First-principles data

HSE06 run on CaYZn in Cm, monoclinic finished: density of states within about 0.4 eV of the Fermi level = 0.710 states/eV per atom
AM05 run on Pd2ZnAl in Fm-3m finished: density of states within about 0.4 eV of the Fermi level = 0.363 states/eV per atom
LDA run on O7Si2Ti2 in C2/m, monoclinic finished: density of states within about 0.4 eV of the Fermi level = 0.524 states/eV per atom, spin polarisation near the Fermi level = 32.96 %, largest spin moment on one atom = 0.481 μB
rVV10 run on MoS4Zr in Pmmn, orthorhombic finished: density of states within about 0.4 eV of the Fermi level = 0.603 states/eV per atom
mBEEF run on Hf6ZrTiRh4 in I4mm finished: density of states within about 0.4 eV of the Fermi level = 0.703 states/eV per atom, energy of mixing from Hf3ZrRh2 and Hf3TiRh2 in the P4mm structure = 6.324 meV/atom
HSE06 run on BrI3OTlW in Cm, monoclinic finished: density of states within about 0.4 eV of the Fermi level = 0.341 states/eV per atom
r2SCAN+rVV10 run on SSe7W4 in P3m1, trigonal finished: density of states within about 0.4 eV of the Fermi level = 0.439 states/eV per atom
SCAN run on Sc2CoAl8 in P4/mmm finished: density of states within about 0.4 eV of the Fermi level = 0.319 states/eV per atom
PBEsol run on Zr2InAl in P4/mmm finished: density of states within about 0.4 eV of the Fermi level = 0.666 states/eV per atom
HSE06 run on AlIn2MgSr2 in P1, triclinic finished: density of states within about 0.4 eV of the Fermi level = 0.354 states/eV per atom
r2SCAN+SOC run on N3Ti2Zr in P4/nmm, tetragonal finished: density of states within about 0.4 eV of the Fermi level = 0.391 states/eV per atom
HISS run on Al2AuMg4Pt3 in C2, monoclinic finished: density of states within about 0.4 eV of the Fermi level = 0.250 states/eV per atom